When Si-doped layered hexagonal AlN with charge-compensating cation vacancies (Si on 18.8%, vacancies on 6.25% of cation sites), layers held flat (relaxed lattice parameters and positions (zero stress), one Al36Si9N48 SQS, no configurational averaging) is calculated with r2SCAN+rVV10 (remark: not checked against measurements), the a is 3.237 Å and the c-axis lattice parameter is 4.160 Å.
We ran DFT-r2SCAN on F_O in amorphous In-Ga-Zn-O (In:Ga:Zn = 2:3:1) (oxygen position formerly bound to one gallium (1.87 Å) and two indium atoms (2.12, 2.14 Å)) (remark: a learned potential made the glass; not checked against measurements; one site in one model) and found that its reaction energy for filling the oxygen vacancy with ½F2 (charge state 0 → +1, Fermi level at the CBM, negative if favorable) is -4.43 eV and its reaction energy for filling the oxygen vacancy with ½F2 (charge state +2 → +1, Fermi level at the CBM, negative if favorable) is -4.35 eV.
When Al on B's site in zinc-blende BP [F-43m] (neutral) is calculated with DFT-r2SCAN, the Al self-force constant (same in all directions) is 20.7 eV/Å².
When the etch step *MoBr + *Br → MoBr2(g) (the Mo is an adatom, and takes Br from the terrace) on Br-covered Mo(110) (0.9 Br atoms per nm² on the terrace) (1.12 nm² surface cell) is calculated with r2SCAN+rVV10 (remark: the initial surface has a lower form; the open-shell product is less sure), the ΔE_ZPE for the reaction to the separated products is -0.04 eV.
We ran scalar-relativistic r2SCAN on the titanium–strontium neutral-atom pair in isolation (lowest-lying electronic state obtained) and found that its HOMO level at 2 Å separation is -3.05 eV, its HOMO level at 2.2 Å separation is -3.16 eV, its HOMO level at 2.4 Å separation is -3.08 eV and its HOMO level at 2.6 Å separation is -2.93 eV.
We ran DFT-r2SCAN on a Ga dangling bond (backed by three N) near the interface of SiO2 on the polar faces of GaN (0.7 Å into the GaN from interface 1, the Ga face, (0001), of GaN against SiO2, total charge +1, reaction: Ga-H + H on an anion → bare Ga + H2) (remark: one path at one site in one model; the end is hardly a minimum; not checked against measurements) and found that its reverse barrier is 0.01 eV and its energy difference between final and initial states, E_f − E_i is 0.46 eV.
When Fe on C's site in 3C-SiC [F-43m] (charge +1, 1 unpaired electron, Fe relaxed off the site, like an interstitial beside a vacancy) is calculated with DFT-PBEsol (remark: from a small supercell, whose images affect the defect strongly; rough, as it relaxed to another structure than r2SCAN's; that move may be an artifact of one k-point; sensitive to a small gap between the defect's levels), the on-site spring constant k_min of iron in the most compliant direction is 12.3 eV/Å², the intermediate principal on-site spring constant k_mid of iron is 24.4 eV/Å² and the on-site force constant of Fe along the stiffest direction is 26.2 eV/Å².
We ran transition-state theory on optB88-vdW//r2SCAN+rVV10 on the reaction Ru(EtCp)(NC4H4) → RuC11H13N(H)* (in which the surface's O-H bond parts, with what it took from the surface in brackets; Ru(EtCp)(NC4H4) = (ethylcyclopentadienyl)(pyrrolyl)ruthenium) on amorphous TiO2 surface bearing 4.1 OH groups per nm² (1.46 nm² slab cell, gas phase at 10 Pa) (remark: r2SCAN+rVV10 missed its lab check on sticking probabilities; no saddle was found; one patch of a glass that a learned potential made; the product can fall back, so it assumes a further step that takes 1 s) and found that its log10 of the site-normalised net rate (s⁻¹) at 150 °C, parallel reactions not considered is 1.5, its log10 of the site-normalised net rate (s⁻¹) at 250 °C, parallel reactions not considered is 1.2, its log10 of the site-normalised net rate (s⁻¹) at 350 °C, parallel reactions not considered is 0.1 and its log10 of the site-normalised net rate (s⁻¹) at 450 °C, parallel reactions not considered is -1.9.
When a Li–vacancy defect pair (Li_Zn–V_O) in IGZO [P2/m] (no cation disorder, O site with first shell of 3 In + 1 Zn at mean distance 2.12 Å, net spin moment 1 μB in charge state 0 and 0 μB in charge state -1) is calculated with HISS + one-dimensional multiphonon theory with HSE06 coupling (remark: one charge is never the lowest (negative U); such values missed their lab check badly, and real capture can be far faster), the σ_n(T = 300 K) for direct multiphonon capture of an electron at a defect of charge 0 is 4.4e-14 cm².
We ran transition-state theory on HSE06-D3(BJ)//r2SCAN+rVV10 on tetrakis(dimethylamido)hafnium adsorbed on a full inhibitor layer of CF3COOH (bound by CF3COOH + NH2* → C2O2F3* + NH3; 3.4 per nm²), less one molecule per cell, on amorphous Si3N4, surface groups: 4.3 NH2/nm² + 4.3 NH/nm² (1.16 nm² slab cell, gas phase at 10 Pa) (remark: not checked against measurements; one patch of a glass that a learned potential made; the slab has a lower form; with estimated vibrations) and found that its log10 of the fractional coverage of physisorbed or chemisorbed intact molecules in equilibrium with the gas at 250 °C, not counting reactions is -8.8.
We ran rev-vdW-DF2 on the surface reaction CH3N(C)CH2CN(CH3)CH3* + O* ⟶ CH3N(C)CH2CN(CH2)CH3* + OH* on the Ni(111) slab and found that its d(C–H) at the transition state for the bond being cleaved is 1.47 Å, its H-O separation at the saddle point for the nascent bond is 1.19 Å, its absolute value of the transition-state imaginary frequency, frozen slab is 1303 1/cm, its q_Bader(ads) at the TS is -1.05 e and its zero-point energy contribution to the forward activation barrier is -0.17 eV.
When an O atom (bonded to 1 In and 2 Ga; to 2 Ga without the defect; 2.81 Å from the defect) at an O vacancy (charge 0; the missing O was bonded to 2 In and 2 Ga; nearest metals Ga at 1.5 Å, In at 1.9 Å, In at 2.3 Å, Ga at 2.5 Å and Ga at 3.4 Å) in amorphous In-Ga oxide (In:Ga = 1:2) is calculated with DFT-r2SCAN (remark: not checked against measurements; a learned potential made the glass; with the core hole its sign may differ), the initial-state ΔBE(O 1s) vs. the O mean in the defect-free film is -0.55 eV and the O 1s binding energy shift in the initial-state approximation, relative to the same atom without the defect is -0.24 eV.
We ran scalar-relativistic Hartree-Fock on an isolated pair of neutral Rh and Hf atoms (lowest electronic state found, relative to the separate atoms) (remark: not checked against measurements) and found that its interatomic potential at 0.8 Å is 624.2 eV, its interatomic potential at 0.9 Å is 366.2 eV and its interatomic potential at 1 Å is 218.3 eV.
We ran ωB97M(2)//PBE0-D3(BJ) on the gas-phase reaction [HfCl4]2 → 2 HfCl4 (remark: not checked against measurements) and found that its dissociation enthalpy at 298 K is 41.8 kJ mol⁻¹.
When H2 adsorbed on θ-TaN(0001), with a full layer of NH in the places of the next N (0.89 nm² supercell) is calculated with rev-vdW-DF2//r2SCAN+rVV10 (remark: not checked against measurements; its electronic state is in doubt), the molecular E_ads, negative for exothermic adsorption is -0.05 eV.
We ran DFT-r2SCAN on an O atom (bonded to 1 In and 2 Zn; 3.89 Å from the defect) at interstitial H (charge -1; as a hydroxyl; nearest metals Zn at 2.5 Å, Ga at 2.6 Å, Zn at 2.6 Å, Zn at 2.6 Å and In at 2.7 Å) in non-crystalline In–Ga–Zn oxide with [In]:[Ga]:[Zn] = 3:1:2 (remark: not checked against measurements; a learned potential made the glass; it may ionize in a larger cell; metals trap two of the electrons, and in HSE06 such forms are almost never as stable as charge +1; includes a lasting rearrangement of the glass; without the cell's charged background, about 0.2 eV higher per unit of positive charge; with the core hole its sign may differ) and found that its initial-state ΔBE(O 1s) vs. the O mean in the defect-free film is -0.61 eV and its O 1s binding energy shift in the initial-state approximation, relative to the same atom without the defect is 0.04 eV.
We ran ωB97M(2)//PBE0-D3(BJ) on the gas-phase reaction ZrCpH3 → ZrCpH2 + H (remark: not checked against measurements) and found that its bond dissociation enthalpy (BDE) at 298 K is 306.5 kJ mol⁻¹.
We ran PBEsol ΔSCF on r2SCAN+rVV10 geometries on a Cl atom (in Cl3MoO; bonded to Mo, and to Ir of the surface; Cl-Mo 2.38 Å, Cl-surface Ir 2.42 Å) of reacted MoOCl4 (split into Cl3MoO (on Ir) and Cl (on Ir)) on Ir(111) (clean surface) (surface concentration Γ = 0.98 nm⁻²) (remark: not checked against measurements; other products may be lower) and found that its Cl 2p3/2 binding energy plus the adsorbate-free surface's work function minus the 2p3/2 binding energy of Cl bonded to Mo in gaseous MoOCl4 is -1.47 eV.
We ran rev-vdW-DF2 on hydrogen transfer from adsorbed Ti(CH3)2 to the Si-terminated TiSi(210) surface (b < c < a setting) to form adsorbed Ti(CH2)(CH3) and found that its d(C–H) at the transition state for the bond being cleaved is 1.76 Å, its absolute value of the transition-state imaginary frequency, frozen slab is 901 1/cm, its q_Bader(ads) at the TS is -0.33 e and its zero-point energy contribution to the forward activation barrier is -0.16 eV.
We ran HSE06 ΔSCF on r2SCAN geometries on an In atom (neighbours O at 2.10, 2.14, 2.20 and 2.28 Å; H at 1.81 Å; nearest metal Zn at 2.92 Å; 1.81 Å from the defect) at interstitial H (charge -1; as H on metal; nearest metals In at 1.8 Å, Ga at 1.9 Å, In at 2.8 Å, In at 3.0 Å and In at 3.2 Å) in non-crystalline In–Ga–Zn oxide with [In]:[Ga]:[Zn] = 3:1:1 (remark: not checked against measurements; a learned potential made the glass; usually not the lowest form at this charge; without the cell's charged background, about 0.2 eV higher per unit of positive charge) and found that its In 3d core-level binding energy shift relative to the In average in the defect-free film is -0.22 eV.
We ran CCSD(T)//PBE0-D3(BJ) on the gas-phase reaction Ta(SiH3)Cl4 → TaCl4 + SiH3 (remark: not checked against measurements) and found that its bond dissociation enthalpy (BDE) at 298 K is 186.9 kJ mol⁻¹.
When H loss from cyclo[C(CHC)CHCCHCHCH]* to the surface, giving cyclo[C(CHC)CCCHCHCH]* + H*, on Ru(0001) is calculated with rev-vdW-DF2 (remark: not checked against measurements), the ΔE_rxn (species adsorbed separately) is 0.22 eV.
When Ta substituting for Dy in dysprosia [Ia-3] (Wyckoff position 24d, coordinated by 6 O at an average distance of 2.28 Å) is calculated with DFT-HSE06 (remark: a charge may not be stable), the zero-phonon line energy E_ZPL for capture of a hole by the defect with charge +1 is 4.63 eV, the relaxation energy E_rel (hole capture, initial charge +1) is 1.05 eV, the ⟨ħω⟩ (h⁺ capture, initial q = +1) is 73 meV, the lower bound on the HR factor for hole capture at charge +1 is 14.5, the classical energy barrier for hole capture by multiphonon emission at charge +1 is 3.04 eV and the free-to-bound emission peak (radiative hole capture, initial q = +1) is 3.58 eV.
When HfCl4 adsorbed on clean (100)-oriented TiC surface (1.21 nm² slab cell, gas phase at 10 Pa) is calculated with transition-state theory on rev-vdW-DF2//r2SCAN+rVV10 (remark: not checked against measurements), the log10 of the fractional coverage of physisorbed or chemisorbed intact molecules in equilibrium with the gas at 250 °C, not counting reactions is 0.0.
When the reaction SiBrCH3* → CH3* + SiBr* on Si-terminated C54-TiSi2(111) is calculated with harmonic transition-state theory on rev-vdW-DF2 (remark: this method missed its lab check on barriers), the base-10 logarithm of the forward reaction rate constant in s⁻¹ at 200 °C is -1.1, the base-10 logarithm of the forward reaction rate constant in s⁻¹ at 300 °C is 1.3 and the base-10 logarithm of the forward reaction rate constant in s⁻¹ at 400 °C is 3.1.
When anatase TiO2 with 2 Al for Ti and 2 Sb for Ti in 8 formula units (lowest arrangement found, stress-free) is calculated with DFT (LDA) (remark: the same calculation in r2SCAN+rVV10 missed its lab check; these methods wrongly put other TiO2 phases below rutile), the total energy referenced to the rutile polymorph is 116.9 meV per formula unit.
When rutile-phase TiO2 ((001) epilayer, strain = 25% of the pseudomorphic value on RuO2, SG P42/mnm, ideal rutile axes a ≤ b) is calculated with DFT-PBEsol (remark: the same calculation in r2SCAN+rVV10 missed its lab check; r2SCAN+rVV10 missed a lab check of how strain shifts anatase's soft mode; undoped rutile TiO2 comes out much too soft), the frequency of the soft mode polarized along a is 103 1/cm, the soft-mode frequency (E ∥ b) is 103 1/cm, the c-axis soft-mode frequency is 77 1/cm, the soft-mode fraction of the ionic dielectric tensor component ε_ion,aa is 0.99, the fractional soft-mode contribution to ε_ion along b is 0.99 and the soft-mode fraction of the ionic dielectric constant along c is 1.
We ran DFT-r2SCAN on an O atom (bonded to 2 In and 2 Zn; 3.54 Å from the defect) at interstitial H (charge -1; as a hydroxyl; nearest metals Zn at 2.6 Å, In at 2.6 Å, In at 2.7 Å, Ga at 3.0 Å and Ga at 3.1 Å) in non-crystalline In–Ga–Zn oxide with [In]:[Ga]:[Zn] = 1:3:2 (remark: not checked against measurements; a learned potential made the glass; metals trap two of the electrons, and in HSE06 such forms are almost never as stable as charge +1; without the cell's charged background, about 0.2 eV higher per unit of positive charge; with the core hole its sign may differ) and found that its initial-state ΔBE(O 1s) vs. the O mean in the defect-free film is -0.70 eV and its O 1s binding energy shift in the initial-state approximation, relative to the same atom without the defect is -0.40 eV.
We ran B2GP-PLYP-D3(BJ)//ωB97X-D3(BJ) on the gas-phase dissociative electron attachment e⁻ + HNO3 → NO3⁻ + H (parent molecule: nitric acid) (remark: not checked against measurements) and found that its thermodynamic energy threshold E_thr at 0 K is 0.32 eV.
We ran r2SCAN+rVV10 on the etch step (*Si)2(*SiCl)Si• + CH3F(g) → (*Si)2(*SiCl)SiF + CH3(g) (the dangling bond taking F from CH3F) on silicon (100) surface in the 2×1 reconstruction with one chlorine atom at each end of every dimer (1.18 nm² surface cell) (remark: not checked against measurements) and found that its adsorption energy ΔE_ads of the unreacted species (more negative = more strongly bound) is -0.20 eV, its net energy change from isolated reactants to isolated products is -0.99 eV, its final-state energy relative to the separated reactants (products still adsorbed) is -1.08 eV and its energy required to desorb the volatile reaction product is 0.10 eV.
We ran transition-state theory on CCSD(T)//PBE0-D3(BJ) on the gas-phase reaction Te(OEt)2 → TeH(OEt) + MeCHO (remark: not checked against measurements) and found that its lg(k∞/s⁻¹) at T = 200 °C is -7.6, its lg(k∞/s⁻¹) at T = 300 °C is -3.9 and its lg(k∞/s⁻¹) at T = 400 °C is -1.2.
We ran vdW-DF2 on ethyl thiol on an unpassivated palladium (111) surface (undissociated, 0.95 molecules/nm²) (remark: the same calculation in r2SCAN+rVV10 missed its lab check) and found that its adsorption energy, negative when adsorption is favourable is -0.92 eV.